Simulation summary

r2SCAN+U run on KSrLaTi2ReO9 (space group P3c1) finished: largest atomic moment = 1.20 μB, magnetisation = 0.00 T, lead of parallel spins over the best other order = -102 meV per magnetic atom
r2SCAN+U+rVV10 run on GeW2O7 (space group C2) finished: largest atomic moment = 0.84 μB, magnetisation = 0.00 T, lead of parallel spins over the best other order = -14 meV per magnetic atom
r2SCAN+rVV10 run on Ag10Cu8Mg2O15 (space group I41/a) finished: largest atomic moment = 0.60 μB, magnetisation = 0.00 T, lead of parallel spins over the best other order = -34 meV per magnetic atom
DFT-r2SCAN run on YAuRu2O6 (space group Cmcm) finished: largest atomic moment = 0.78 μB, magnetisation = 0.00 T, size of the spin polarisation at Fermi level = 0.00 %, lead of parallel spins over the best other order = -139 meV per magnetic atom